Formula & Symmetry & Case & Functional & Remark & Result \\
\hline
zinc-blende GaAs & F-43m & Fe on Ga's site, net spin 5 μB at charge 0 and 4 μB at charge -1 & HSE & such values missed their lab check & E(q = 0, R_eq of q = -1) − E(q = 0, R_eq of q = 0) 0.08 eV; S (q = 0, from the q = -1 geometry) 3.6; effective phonon frequency ħΩ for charge state 0 in the 0/-1 configuration coordinate diagram 20 meV; E(q = -1, R_eq of q = 0) − E(q = -1, R_eq of q = -1) 0.08 eV; S (q = -1, from the q = 0 geometry) 3.6; effective phonon frequency ħΩ for charge state -1 in the 0/-1 configuration coordinate diagram 21 meV \\
the gas-phase protolysis Rh(CH3O)2F4 + CH3OH → Rh(CH3O)3F3 + HF & - & - & ωB97M-V//ωB97X-D3(BJ) & this method missed its lab check on activation energies & 298 K activation enthalpy along the spin-quartet route from the free reactants 30.5 kJ mol⁻¹ \\
rhodium monosilicide (RhSi) & Pnma & Sᵢ diffusion, S onto a Si site with Si ejected, highest saddle for 3D transport, S with 5 Rh and 3 Si nearest neighbours & r²SCAN & - & shortest sulfur-rhodium distance 2.15 angstrom; shortest sulfur-silicon distance 2.25 angstrom; shortest distance from S to any Rh site of the undistorted host lattice 1.76 angstrom; jump length λ of the sulfur atom 2.36 angstrom \\
a-SiOCN containing 11 at.% H (Si₄₀O₄₀N₁₈C₁₀H₁₄ cell) & - & reaction Si-C + HBr → Si-Br + H-C of one molecule with one Si-C bond, at a representative 1.86 Å Si–C bond, attacked Si coordinated by 2 O, 1 N and 1 C, leaving C by 2 H and 2 Si at 109°, 110° and 112° to the bond & r2SCAN+rVV10 & the glass is a bond-switching model & ZPE(pre-reaction complex) − ZPE(free molecule) − ZPE(empty glass) 0.04 eV; zero-point vibrational energy correction to the reaction energy (isolated molecule and bare glass as reactants) 0.16 eV \\
amorphous In-Ga oxide (In:Ga = 1:5) & - & O atom (bonded to 1 In and 2 Ga; 2.80 Å from the defect) at interstitial H (charge -1; as H on metal; nearest metals Ga at 1.9 Å, In at 1.9 Å, Ga at 3.0 Å, Ga at 3.2 Å and Ga at 3.5 Å) & r²SCAN & such values missed their lab check; a learned potential made the glass; usually not the lowest form at this charge & ¹⁷O C_Q 5.67 MHz; EFG tensor asymmetry 0.44 \\
W at the Σ3(111)[1-10] symmetric tilt CTB of fcc Ir & - & dopant on Ir site, 3.12 dopant atoms/nm² & r²SCAN & - & shortest tungsten-iridium distance 2.70 angstrom; Bader charge q_B of the W impurity 1.35 e; additional expansion perpendicular to the boundary plane vs. the clean boundary 0.02 angstrom \\
initially bare α-MoO₃(010) slab carrying 7.0 adsorbed HF per nm² & - & surface unit cell of 1.29 nm² & r2SCAN+rVV10 & a rebuilt layer, which a real surface needn't reach; from a provisional projection; the slab may be too thin & bond-averaged F-Mo ICOHP for added F atoms with Mo coordination number 1 -5.48 eV; mean BO(F–Mo) by ICOBI, added F bonded to 1 Mo 0.69 \\
a-In–Ga–Zn–O with cation ratio In:Ga:Zn = 1:2:1 & - & O atom (bonded to 2 In and 2 Ga; 3.97 Å from the defect) at an O vacancy with one H 2.3 Å away (charge -1; as H on metal; the missing O was bonded to 1 In, 2 Ga and 1 Zn; the metals nearest to the vacant site are Ga at 1.6 Å, In at 1.7 Å, Ga at 2.5 Å, Zn at 2.6 Å and In at 3.7 Å) & r²SCAN & such values missed their lab check; a learned potential made the glass; metals trap two of the electrons, and in HSE06 such forms are almost never as stable as charge +1; the sign means little, as η is near 1 & ¹⁷O C_Q -2.58 MHz; EFG tensor asymmetry 0.99 \\
gaseous SiCl2Br2 & - & name: dibromodichlorosilane & binary-encounter-Bethe (BEB) theory on G0W0 levels//ωB97X-D3(BJ) & not checked against measurements & ionization rate constant K_iz for Maxwellian electrons at T_e = 2 eV 3.4e-16 m³/s; ionization rate constant K_iz for Maxwellian electrons at T_e = 3 eV 3.3e-15 m³/s; ionization rate constant K_iz for Maxwellian electrons at T_e = 5 eV 2.4e-14 m³/s; ionization rate constant K_iz for Maxwellian electrons at T_e = 10 eV 1.3e-13 m³/s \\
SiH₂I₂* → SiHI₂* + H* over Si-terminated NbSi₂(10-12) in the presence of 7.8 CH₃O per nm² & - & 1.53 nm² surface supercell & harmonic transition-state theory on optB88-vdW//rev-vdW-DF2 & the same calculation in rev-vdW-DF2 missed its lab check on clean surfaces' barriers; the barrier may be too high, as the path starts above the reactants' lowest state; the surface itself rearranges; the layer rearranges into a higher form than its reference, and a lower one may exist; the barrier may be too low, as DFT didn't follow the whole path & decadic logarithm of the reactive sticking coefficient at 300 °C in the absence of blocking by the layer -11.4 \\
β-Si3N4 & P63/m & P on Si's site next to P on Si's site, net spin 1 μB at charge +1 and 0 μB at charge 0, in a metastable form at charge 0 & DD-r2SCAN & one charge is never the lowest (negative U); such values missed their lab check & vertical optical emission energy, conduction band to defect, charge +1 before capture 1.83 eV; vertical photoionization energy for electron emission from charge state 0 4.80 eV; classical (Franck-Condon) emission energy for radiative hole capture at charge 0 2.15 eV; Franck-Condon photoionization energy for hole release from charge +1 5.12 eV \\
alpha-aluminum(III) oxide & - & C_Al–Zn_Al, charge +2, spin 1, about C1 symmetry, nucleus: O with 3 Al at 1.86 to 2.06 Å, 2.73 Å from the atom with the most spin & HSE & - & site-projected net spin of p character (PAW sphere) 0.623 electrons \\
gaseous Ga(OH)(Me-amd)2 & - & name: bis(N,N'-dimethylacetamidinato)(hydroxo)gallium & ωB97M-V//ωB97X-D3(BJ) & the ion is at best metastable & Ga 4p character of the added electron's orbital after structural rearrangement of the anion 37 %; Ga 4s character of the added electron's orbital after structural rearrangement of the anion 28 %; N 2p character of the added electron's orbital after structural rearrangement of the anion 12 %; O 2p character of the added electron's orbital after structural rearrangement of the anion 9 %; proportion of the rearranged anion's extra-electron orbital not accounted for by shells occupied in the isolated atoms 5 %; r.m.s. radius of the captured electron's orbital in the anion after structural rearrangement 2.0 angstrom \\
atomic H adsorbed on Ru/Si-terminated CsCl-type RuSi(110) precovered with 3.1 PF3 per nm² & - & 0.97 nm² cell & rev-vdW-DF2 & - & nearest surface Ru distance from adsorbate H 1.64 angstrom \\
gaseous GaMe2(nPr) & - & name: dimethyl(propyl)gallium & binary-encounter-Bethe (BEB) theory on G0W0 levels//ωB97X-D3(BJ) & not checked against measurements & ionization rate constant K_iz for Maxwellian electrons at T_e = 2 eV 4.5e-16 m³/s; ionization rate constant K_iz for Maxwellian electrons at T_e = 3 eV 3.8e-15 m³/s; ionization rate constant K_iz for Maxwellian electrons at T_e = 5 eV 2.5e-14 m³/s; ionization rate constant K_iz for Maxwellian electrons at T_e = 10 eV 1.3e-13 m³/s \\
cubic Y2O3 & Ia-3 & vacancy of Y, on the Y site with 6 O neighbours at a mean 2.28 Å, net spin 2 μB at charge +1 and 1 μB at charge 0 & HISS & such values missed their lab check & vertical optical emission energy, conduction band to defect, charge +1 before capture 3.45 eV; vertical photoionization energy for electron emission from charge state 0 6.26 eV \\
Ru_i in amorphous As₂Se₃ & - & defect charge +1, E_F at mid-gap, mean over cells (lowest-energy site in each) & HSE06 on r2SCAN geometries & not checked against measurements; a learned potential made the glass; the guest binds to a flaw of the glass in some cells & incorporation energy relative to an isolated Ru atom -5.47 eV \\
unsupported 6-cation-layer slab model of the brookite TiO₂ (010) surface & - & Miller indices referred to a 9.2 × 5.4 × 5.1 Å cell, 2 H₂O adsorbed per 47 Å² surface cell on each side & LDA on r2SCAN+rVV10 geometries & not checked against measurements; sensitive to the arrangement of H & magnitude of the vacuum-level step across the film 0.00 eV \\
wolfram (W) & Im-3m & In substituting for W at a ⟨100⟩ edge dislocation, b = ⟨100⟩, line direction ⟨011⟩, slip plane (011), defect spacing of 8.9 Å along the line & r2SCAN on PBEsol geometries & this method missed its lab check & binding energy to the dislocation (positive = attractive) 1.70 eV \\
uncovered (111) face of In₂O₃ in its bixbyite form & - & surface In atom (bonded to 5 O, and to F of the adsorbate; 0.9 Å below the adsorbate-free surface's top heavy atom; one of 2 alike) beside reacted SiF4 (split into F3Si (on O) and F (on In)), surface concentration Γ = 0.56 nm⁻² & r2SCAN ΔSCF on r2SCAN+rVV10 geometries & its lab check passed, but had no case like this; its calibration, in a metal, may not carry over; other products may be lower & E_B(In 3d5/2) (adsorbate-free surface E_vac = 0, calibrated to one experimental line) 449.67 eV \\
the reaction HfCp2Cl2* → HfCpCl2* + (Cp)* on Hf/N-terminated HfN(100) & - & - & harmonic transition-state theory on RPBE//rev-vdW-DF2 & DFT didn't follow the whole path & log10(k_1/s⁻¹), forward step, T = 200 °C -0.1; log10(k_1/s⁻¹), forward step, T = 300 °C 2.0; log10(k_1/s⁻¹), forward step, T = 400 °C 3.5; log10 of the site-normalized backward rate constant in s⁻¹ at unit coverages, 300 °C -4.0; log10 of the reaction probability per incident gas molecule at 300 °C -10.4 \\
2H-aluminium nitride & - & Sc_Al–Nᵢ, charge +1, spin 1, about Cs symmetry, nucleus: Al with 4 N at 1.83 to 1.86 Å, 1.83 Å from the atom with the most spin & r2SCAN on HSE06 geometries & the isotropic part lacks core polarization & ²⁷Al isotropic hyperfine coupling constant 12.2 MHz; ²⁷Al anisotropic hyperfine constant b (A∥ = a + 2b) 4.49 MHz \\
added chlorine atom in amorphous W₂C & - & in one cell, at the highest saddle of the easiest endless path, with nearby atoms W 2.26, W 2.32, W 2.36, W 2.43, C 2.58 Å away & r²SCAN & a learned potential made the glass; no mode is imaginary here, as the unstable one also moves the host & ν_min of the three Cl modes (host fixed) 271 1/cm; vibrational wavenumber of Cl in the frozen host (intermediate of three modes) 356 1/cm; highest of the three Cl vibrational frequencies with host atoms fixed 465 1/cm \\
a-In–Ga–Zn–O with cation ratio In:Ga:Zn = 1:1:4 & - & Zn atom (neighbours O at 1.91, 2.04 and 2.16 Å; H at 1.65 Å; nearest metal Zn at 2.76 Å; 1.65 Å from the defect) at an O vacancy with one H 2.1 Å away (charge -1; as H on metal; the missing O was bonded to 1 Ga and 2 Zn; the metals nearest to the vacant site are Ga at 1.5 Å, Zn at 1.6 Å, Zn at 1.9 Å, Ga at 3.3 Å and Zn at 3.4 Å) & HSE06 ΔSCF on r2SCAN geometries & not checked against measurements; a learned potential made the glass; it may ionize in a larger cell; metals trap two of the electrons, and in HSE06 such forms are almost never as stable as charge +1; without the cell's charged background, about 0.2 eV higher per unit of positive charge & E_B(Zn 2p) − ⟨E_B(Zn 2p, defect-free film)⟩ 0.02 eV \\
splitting of the silicon model compound SiF₃-SiH₂OH at the Si-Si bond by the HF₂⁻ anion in water & - & extra explicit waters: 3, etchant: 1 M, mechanism: associative & PBE0-D3(BJ)/SMD//B3LYP-D4 & this method missed its lab check & relative Gibbs energy of IM3 at 25 °C (bond broken, new group bound to the center, separated reactants = 0) 30.0 kJ mol⁻¹; Gibbs energy change from the isolated reactants to the fourth transition state (silicon–oxygen bond formation) at 25 °C 42.8 kJ mol⁻¹; ΔG(I4) relative to reactants at infinite separation, bond broken, new group on the center, 25 °C 22.5 kJ mol⁻¹; Gibbs free energy of the fifth transition state (3 H transfers) relative to the separated reactants at 25 °C 29.4 kJ mol⁻¹; Gibbs energy ΔG of the post-reactive complex relative to the reactants at infinite separation (25 °C) -146.3 kJ mol⁻¹ \\
O-vacancy defect in low-density a-InGaZnO₄ (4.75 g cm⁻³) & - & model 8 (168 atoms/cell) & HISS + transition-state theory with r2SCAN prefactors & a learned potential made the glass; not checked against measurements; corrected for the glass's own relaxation; a lower path may be missing & base-10 logarithm of the diffusivity prefactor D_0 in cm²/s in the +2 charge state, 100–400 °C -2.6 \\
α-cristobalite SiO2(101) with 4.9 single silanols per nm² & - & band of the C-H stretch of CH2 bonded to C and N (the lower in wavenumber of 2 such; one mode per cell) at the reacting site after the step O-H* + SiMe3(NEt2) → O-SiMe2(NEt2)* + CH4, 1.6 nm² cell & GGA-PBEsol & such values missed their lab check in r2SCAN+rVV10; the product may have lower forms & harmonic wavenumber 2911 1/cm \\
(100) crystal plane of beta-phase ZrF₄, as a surface & - & reaction Zr(dmae)2* + F* + Hdmae(g) → Zr(dmae)3* + HF(g) (dmae = 2-dimethylaminoethoxide) at a top Zr atom (originally bonded to 6 F), surface unit cell of 1.54 nm² & HSE06-D3(BJ)//r2SCAN+rVV10 & not checked against measurements; a state may be metastable & ΔE of ligand uptake 0.49 eV \\
amorphous ternary oxide containing indium and gallium in a mole ratio of 3 to 1 & - & In atom (neighbours O at 2.12, 2.19, 2.21, 2.22 and 2.41 Å; H at 1.85 Å; nearest metal In at 3.03 Å; 1.85 Å from the defect) at an O vacancy holding one H (charge -1; as H on metal; the missing O was bonded to 3 In and 1 Ga; nearest metals In at 2.1 Å, In at 2.2 Å, Ga at 2.5 Å, In at 2.7 Å and In at 3.6 Å) & r²SCAN & not checked against measurements; a learned potential made the glass; it may ionize in a larger cell; metals trap two of the electrons, and in HSE06 such forms are almost never as stable as charge +1; without the cell's charged background, about 0.2 eV higher per unit of positive charge; with the core hole its sign may differ & initial-state indium 1s core-electron binding energy minus its mean value in the film without defects 0.49 eV; initial-state In 1s core-level binding energy shift relative to the same atom in the defect-free structure 0.21 eV \\
amorphous ternary oxide containing gallium and zinc in a mole ratio of 1 to 1 & - & O atom (bonded to 2 Ga and 1 Zn; 3.17 Å from the defect) at an O vacancy holding two H (charge 0; as two H on metals; the missing O was bonded to 2 Ga and 1 Zn; nearest metals Ga at 1.8 Å, Zn at 2.0 Å, Zn at 3.0 Å, Zn at 3.1 Å and Ga at 3.2 Å) & LAK on r2SCAN geometries & such values missed their lab check; a learned potential made the glass; includes a lasting rearrangement of the glass & ¹⁷O C_Q 4.35 MHz \\
Si-Si cleavage reaction between F⁻(aq) and the SiF₃-SiH(SiH₃)₂ cluster model of silicon & - & plus 3 explicit H2O, etchant conc. 1 M, proceeding associatively on a path other than the lowest found & LC-ωPBE-D3(BJ)/SMD//B3LYP-D4 & this method missed its lab check; rough, as a constrained structure stands in for a saddle & Gibbs free energy barrier at 25 °C (largest rise from the reactants or any preceding minimum) 77.2 kJ mol⁻¹ \\
monoclinic HfO2 & P21/c & Os on Hf's site, charge -3, spin 1/2, about C1 symmetry, nucleus: Os with 4 O at 1.97 to 2.09 Å and 1 Hf at 2.62 Å, part of the defect and with the most spin & HSE & transition-metal guests' couplings missed their lab check; this charge is never the stable one; much of the isotropic part may be the PAW potential's error; the PAW potential made test molecules' isotropic parts too large; the orbital term is left out, and may be large; the isotropic part lacks core polarization; in a test radical the isotropic part was over 25% off the all-electron value & principal value of A(¹⁸⁹Os) with the smallest absolute value -205 MHz; intermediate-magnitude principal value of the ¹⁸⁹Os hyperfine tensor -219 MHz; ¹⁸⁹Os HFC tensor eigenvalue with the largest absolute value -436 MHz \\